DFT-PBEsol predicts that the band of the O-H stretch of weakly hydrogen-bonded OH bonded to Si (one mode per cell) at the reacting site after the step O-H* + HfCl4 → O-HfCl3* + HCl on α-quartz SiO2(0001) with 9.7 geminal silanols per nm² (1.4 nm² cell) (remark: not checked against measurements; the product may have lower forms; rough, from few k-points) has a sum of the two in-plane components of the infrared intensity per cell of 320 km/mol.